Simulation summary

r²SCAN run on LiSrS (space group #129) finished: shear elastic modulus = 19 GPa, Young's modulus E = 48 GPa
r²SCAN run on YAlTe2Cl2 (space group P2/c) finished: shear elastic modulus = 7 GPa, Young's modulus E = 17 GPa
r2SCAN+DMFT at 600 K with a fixed double counting run on Co3Ni (space group #221), double counting: fixed, bands: r2scan, kelvin: 600 finished: sensitivity of the electrical resistivity to a factor-of-ten decrease in the assumed scattering rate = 37 %, κe(600 K) from paramagnetic DMFT = 47.2 W m-1 K-1
GGA-PBEsol run on PaNi2Ge2 (space group #139) finished: formation energy per atom = -0.62 eV/atom